Zr4Al3 [Cmmm, #65] / PBE / unit cell dimension a: 5.447 Å / cell parameter along the b axis: 9.435 Å / lattice constant c: 5.397 Å
SnO2 (tin dioxide) [P3_221, #154], (0001) face, 6.4 Å thin film / HSE06@PBE / theoretical band gap: 2.9 eV; vs experimental value: SnO2 (phase not stated): band gap 3.5 eV (approximate value, undoped n-type)
ordered In0.25Ga0.75N(010) [Cm, #8], 4.9 Å thin film / optB86b-vdW / CBM depth below vacuum: 4.8 eV
beta-silicon nitride [P6_3/m, #176], Al(Si), dopant: Al, 8.33% / PBEsol (remark: doubtful: the moment doesn't fit the electron count, so bands are partly filled on this k-mesh) / theoretical largest energy gap near the Fermi level: 4.114 eV / theoretical E_gap (HOMO-LUMO): 0.000 eV; vs experimental value: undoped Si3N4 (amorphous): band gap 5.0 eV (298 K)
zinc-blende Si0.5Ge0.5 / PBEsol / theoretical band gap: 0.5 eV; vs experimental value: Si0.5Ge0.5 (alloy, amorphous): optical gap 1.45 eV (film, hydrogenated a-Si,Ge:H, about 50 at.% Ge, glow discharge, Tauc plot)
β1-NiZn(110), 9.6 Å thin film / WC (remark: doubtful) / average DOS within approximately ±0.2 eV of the Fermi level: 0.407 states/eV per atom
Ca2In(010) [Pnma, #62], 8.0 Å thin film / PBEsol / ⟨dNN⟩: 3.198 Å / geometric slab thickness excluding atomic radii: 5.639 Å / closest atom–atom distance: 3.120 Å
Y2PN [P4/mmm, #123] / LDA / polycrystalline shear modulus in the Voigt-Reuss-Hill approximation: 86.70 GPa / VRH-averaged elastic modulus E: 209.5 GPa / mixing energy relative to YN and YP in the Fm-3m structure: 343.8 meV/atom / polycrystalline Poisson's ratio ν (Hill average): 0.208 / longitudinal acoustic velocity (polycrystalline average): 6.750 km s⁻¹ / transverse elastic wave velocity in the polycrystal: 4.098 km s⁻¹